InGaAl2Sb4 in P-4m2 was studied in PBEsol, where its lowest optical phonon frequency at Γ (imaginary shown as negative) equals 39.90 cm^-1, its mean κ$_{lat}$ (T = 300 K) equals 14.94 W/mK, its lattice thermal conductivity perpendicular to the c axis at 300 K equals 16.08 W/mK and its isotopically pure lattice thermal conductivity κ$_{pure}$ at 300 K, averaged over x, y and z equals 15.08 W/mK.
Within rVV10, WMo$_{2}$S$_{5}$Te in P3m1 is found to have a lowest optical phonon frequency at Γ (imaginary shown as negative) of 21.49 cm^-1.
rubidium tellurite in P321 (+0.75% isotropic strain within the (0001) plane) was studied in HISS, where its lowest optical phonon frequency at Γ (imaginary shown as negative) equals 55.89 cm^-1.
ScAu$_{4}$Sn in P6/mmm was studied in PBEsol, where its lowest optical phonon frequency at Γ (imaginary shown as negative) equals -25.31 cm^-1.
AgAuTe$_{2}$ in C2/m was studied in PBEsol, where its lowest optical phonon frequency at Γ (imaginary shown as negative) equals 46.66 cm^-1.
Zn$_{5}$NiO$_{6}$ in C2/m (+1.5% shear, axes [100] and [010]) was studied in PET-OMat-S (machine-learned potential), where its lowest optical phonon frequency at Γ (imaginary shown as negative) equals 123.0 cm^-1.
SrCaPt$_{2}$Al in Imm2 was studied in r2SCAN, where its lowest optical phonon frequency at Γ (imaginary shown as negative) equals 85.04 cm^-1.
LiSr$_{2}$CuO$_{4}$ in P4/mmm was studied in PBEsol, where its lowest optical phonon frequency at Γ (imaginary shown as negative) equals 109.6 cm^-1.
Ba$_{3}$Mg$_{2}$As$_{4}$ in C2/m (at 1.5 GPa) was studied in PBEsol, where its lowest optical phonon frequency at Γ (imaginary shown as negative) equals 58.51 cm^-1.
Within r2SCAN, ScZnRhO4 in Imma (+1.5% biaxial strain in the (100) plane, other dimensions held) is found to have a lowest optical phonon frequency at Γ (imaginary shown as negative) of 120.4 cm^-1.
Within r2SCAN, Zr$_{2}$NbCo$_{2}$ in Immm (+3.6% isotropic strain within the (001) plane) is found to have a lowest optical phonon frequency at Γ (imaginary shown as negative) of 128.4 cm^-1.
Within r2SCAN, tellurium dioxide in P2$_{1}$2$_{1}$2$_{1}$ is found to have a lowest optical phonon frequency at Γ (imaginary shown as negative) of 53.79 cm^-1, a mean κ$_{lat}$ (T = 300 K) of 2.543 W/mK and an isotopically pure lattice thermal conductivity κ$_{pure}$ at 300 K, averaged over x, y and z of 2.553 W/mK. As measured, TeO2 (paratellurite, P41212) has a thermal conductivity of 3 W/(m K) (single crystal).
Cs2MgSiTe4 in I-42m, No. 121 was studied in PBEsol, where its lowest optical phonon frequency at Γ (imaginary shown as negative) equals 39.86 cm^-1, its average high-frequency dielectric constant equals 6.000, its directionally averaged long-wavelength refractive index equals 2.449 and its birefringence Δn (n$_{e}$ − n$_{o}$) equals 0.183.
TaPt in P4/nmm was studied in PET-OMat-S (machine-learned potential), where its lowest optical phonon frequency at Γ (imaginary shown as negative) equals 102.8 cm^-1.
Y$_{2}$In in P6$_{3}$/mmc was studied in r2SCAN, where its lowest optical phonon frequency at Γ (imaginary shown as negative) equals 67.73 cm^-1.
Within r2SCAN, MgRh$_{5}$ in R32 is found to have a lowest optical phonon frequency at Γ (imaginary shown as negative) of 101.1 cm^-1.